Simulation summary

- amorphous-phase SiO₂, one Cl2 molecule, TS geometry at one supercell's bottleneck, ringed by 9 Si and 9 O atoms and centred 2.46 Å from the nearest atom of the empty host, with a closest Cl–O contact of 2.85 Å: r2SCAN+rVV10 (remark: a learned potential made the glass) Bader charge of the molecule 0.01 e, bond length in the molecule 1.978 Å, largest displacement of an atom of the glass 0.37 Å, strain energy of the glass 0.22 eV